Calculated properties

NaLi2P [Fm-3m]
functional: PBEsol on HSE06 bands + SOC
300 K electron mobility averaged over x, y and z: 142.4 cm²/Vs
isotropically averaged hole mobility (T = 300 K): 43.50 cm²/Vs